Cd₂SSe in R3m | PET-OMat-S (machine-learned potential) | atomic volume 28.0 Å³ per atom